DFT results

HSE06 gives an O-site vacancy (v_{O}) in orthorhombic ILaO9V2 (#57) (site 4d at 0.48 1.0 0.25) a transition level above valence band (+2/+1) of 1.85 eV, a transition level below conduction band (+2/+1) of 2.10 eV, a transition level above valence band (+1/0) of 1.91 eV, a transition level below conduction band (+1/0) of 2.04 eV, a transition level above valence band (0/-1) of 3.25 eV and a transition level below conduction band (0/-1) of 0.71 eV.